Calculated properties

Heusler ScPd2Al in Fm-3m was studied in r²SCAN-L, where its theoretical E_gap equals 0.0 eV. Within HSE06 hybrid DFT, S_Te[0] (site 1 of 2) in ordered PdTeSe₀.₅S₀.₅ in P2₁, #4 (vs. pure elements, 24 atoms/cell) (remark: doubtful: it includes the strain energy of another functional's geometry) is found to have a defect formation enthalpy ΔHf of -0.2 eV. Pd₃Cu₂ in P4/mmm, #123 was studied in SevenNet-0 (machine-learned potential) (remark: without LO-TO splitting), where its top zone-centre optical mode equals 202 cm⁻¹. Within HSE12s, Nb10Ge7 in P-31m is found to have a theoretical E_gap of 0.0 eV. Within r2SCAN meta-GGA, Oᵢ[0] in ordered Hf₃.₅Zr₀.₅N₃ in Pm, #6 (supercell of 28 atoms) is found to have a density of electronic states g(E) within roughly 0.4 eV on either side of the Fermi level of 0.311 states/eV per atom. Within r2SCAN meta-GGA, Vac_Fe[0] in Zr₂FeAl₃ in R-3m, #166 (supercell of 24 atoms) (remark: doubtful: the result may have an error that comes from the set-up or the analysis) is found to have an average outward breathing displacement of the defect's nearest neighbours of -0.015 angstrom. Lu_Sc in La₂ScAlO₆ in P2₁/c, #14 (1 out of 4) was studied in r2SCAN meta-GGA, where its substitutional energy equals 0.7 eV. La4Zn3Ga in R-3m was studied in r²SCAN+D3(BJ), where its density of electronic states g(E) within roughly 0.4 eV on either side of the Fermi level equals 0.892 states/eV per atom.